Simulation summary

According to r2SCAN, ErCu2In (space group Fm-3m) has a modulus of elasticity in shear of 46.5 GPa, a Young's modulus E of 121 GPa, a Poisson's ratio of 0.30, a crystal density of 9.75 g/cc, a K of 99.2 GPa and an AU of 0.34.
At the r2SCAN level, RhPt2Zn4 (space group I4/mmm) shows a R at λ = 450 nm of 56 %, a R at λ = 550 nm of 57 %, a R at λ = 633 nm of 60 % and a R at λ = 650 nm of 60 %.
At the r2SCAN level, LaGeS3 (space group P21/c) shows an electron DOS effective mass of 1.9 m_0, a 300 K effective density of conduction-band states NC of 6.4e+19 cm^-3, an energy offset of the second conduction band from the first of 0.03 eV, a mh of 1.2 m_0, a hole density-of-states effective mass of 1.2 m_0 and an effective valence band density of states (300 K) of 3.5e+19 cm^-3.
At the r2SCAN level, Cs2ScPu3O12 (space group R-3m) shows a total spin magnetic moment with spin-orbit coupling of 2.84 μB per formula unit.
At the r2SCAN level, SmNiGa4 (space group Cmcm) shows a n(Ga 4p) per atom summed over filled states of 2.1 and an EF-referenced center of mass of the occupied Ga 4p partial DOS of -3.62 eV.
According to HSE06, MnFe2Ti3(PO4)6 (space group P1) has a theoretical Eg of 2.15 eV.
At the r2SCAN+rVV10 level, Cd(SH)2 (space group P-1) shows an average net Bader charge per Cd atom of 0.92 e, an average net Bader charge per H atom of 0.02 e and an average net Bader charge per S atom of -0.48 e.
At the r2SCAN level, Ba5Nb5O14 (space group P2/m) shows an E_f of -2.97 eV per atom.